DFT results

According to r²SCAN, GdLuSiO$_{5}$ (space group #14) has a ρ of 7.34 g cm⁻³, an E$_{compound}$ − E$_{competing}$ phases of 8 meV atom⁻¹ and a cohesive energy of 6.99 eV atom⁻¹.

At the r²SCAN level, VSiAs (space group #129) shows a ΔH$_{f}$ of -0.46 eV atom⁻¹.